Computed values

## orthorhombic Sn2CuSr in Cmcm, No. 63, (001) face, 6.8 Å film
DFT (PBEsol) results
surface formation energy: 0.82 J/m^2

## monoclinic Ga3NAsSb in Cm, No. 8, (010) face, 3.8 Å film
HSE06 hybrid DFT results
E_vac − E_CBM: 3.38 eV

## orthorhombic AlAgTeSe in I2_12_12_1, No. 24
r²SCAN+D4 results
remark: doubtful
harmonic average of the effective mass of holes over crystal directions: 0.500 m_0

## CrPO5, N atom occupying a P lattice site (N_P) in a sheet, 1 in 4
r2SCAN meta-GGA results
E_vac − E_CBM: 5.72 eV

## tetragonal Ti2HfScSb2 in I4mm, No. 107
SevenNet-l3i5 (machine-learned potential) results
atomic volume: 20.7 Å^3/atom

## trigonal Sn3As2Se6 in P-3, No. 147, Pb atom occupying a Sn lattice site (Pb_Sn) (6-fold site), 1 in 9
rev-vdW-DF2 results
ΔE_sub: -0.28 eV

## cubic V2ZrO7 in Pa-3, No. 205, Ga atom occupying a Zr lattice site (Ga_Zr), 1 in 4
r2SCAN meta-GGA results
ΔE_sub: 7.91 eV

## rhombohedral Zn3Mg2S4Te in R3m, No. 160
WC results
remark: doubtful: the gap is so narrow that the bands may be inverted
electron band mass: 0.15 m_0

## orthorhombic BiCuSF2 in Cmcm, No. 63, (100) face, 5.8 Å film
DFT (PBEsol) results
E_vac − E_CBM: 4.08 eV

## tetragonal Rh4La2MgSi3 in P-4m2, No. 115, neutral Rh-on-Si antisite defect (Rh_Si) (5-fold site), 30-atom cell, from the pure elements
r²SCAN+rVV10 results
remark: doubtful: it includes the strain energy of another functional's geometry
formation enthalpy: 2.13 eV

## WTi2VC4, (11-20) film, about 8 Å thick, with Ta for the outermost Ti
r2SCAN meta-GGA results
calculated bandgap energy: 0.00 eV

## monoclinic Ag3BaSb2 in C2/m, No. 12, (100) face, 7.9 Å film
SCAN+rVV10 results
remark: doubtful: it includes the strain energy of another functional's geometry
surface formation energy: 0.83 J/m^2

## tetragonal Na5BrI4 in I4/mmm, No. 139, (110) face, 12.7 Å film
r2SCAN meta-GGA results
ionization energy: 6.30 eV

## Ti6FeIn2 in P-62m, neutral Fe-on-In antisite, 27-atom cell, from the pure elements
HSE06 hybrid DFT results
remark: doubtful: it includes the strain energy of another functional's geometry
formation enthalpy: 2.13 eV

## orthorhombic NaLi2Ba3SbBi2 in Amm2, No. 38
HSE06 hybrid DFT results
E_form: -0.97 eV/atom

## rhombohedral Sn4BaSb2 in R-3m, No. 166, neutral Sn vacancy defect (Vac_Sn) (10-fold site), 28-atom cell, from the pure elements
DFT (PBEsol) results
remark: doubtful
formation enthalpy: 0.08 eV

## monoclinic SnZn5CaLi5 in Cm, No. 8
rVV10 results
remark: doubtful: it includes the strain energy of another functional's geometry
energy of mixing ΔE_mix (reference states: Ca6Zn5Sn and Li6Zn5Sn, both in space group Immm): 34.22 meV per atom

## Al2GeSe in I-42d, (110) surface, 4.1 Å film
DFT-LDA results
remark: doubtful: it includes the strain energy of another functional's geometry
surface formation energy: 0.65 J/m^2

## monoclinic MgCa4 in Cc, No. 9, neutral N interstitial (N_i), 30-atom cell, Ca-rich
SOGGA results
remark: doubtful: it includes the strain energy of another functional's geometry
formation enthalpy: -2.00 eV

## Ag2HgGeS3Se in Cm, (010) surface, 7.9 Å film
HISS+SOC results
ionization energy: 7.14 eV

## cubic Np4SO3 in Pm-3m, No. 221
LDA+U results
remark: doubtful
atomic volume: 16.7 Å^3/atom

## rhombohedral ZnCr2C in R-3m, No. 166
DFT (PBEsol) results
atomic volume: 10.8 Å^3/atom

## TaZrSi, (001) thin film, about 7 Å thick (on the ordered crystal's own axes), with Hf for the outermost Zr
HSE03+SOC results
calculated bandgap energy: 0.00 eV

## tetragonal Rh5Y4Sr in P4/mmm, No. 123, (110) face, 7.2 Å film
HSE06 hybrid DFT results
calculated bandgap energy: 0.00 eV